Simulation summary

wurtzite silicon carbide, +2.4% (11-20) biaxial strain; r2SCAN0; calculated E_gap 3.96 eV; vs expt.: unstrained SiC (2H, P63mc): band gap = 3.2 eV
BaCdCO3F2 (P63/m); hybrid DFT (HSE06); calculated E_gap 5.51 eV